DFT results

PoSe₂ (space group C2/m) by r2SCAN+rVV10 => energy of formation -0.06 eV/atom
Pt5Cu (space group P-6m2) by PET-OMat-S (machine-learned potential) => energy of formation -0.01 eV/atom
UBi₂O₆ (space group P3̄m1), +1.5% biaxial strain in the (0001) plane by PBEsol => energy relative to the unstrained cell 4.577 meV/atom, mean in-plane stress, positive in tension 3.532 GPa
carbon diselenide (CSe₂) (space group P4₂/mnm), at 2 GPa by rVV10 => volume 25.2 Å³/atom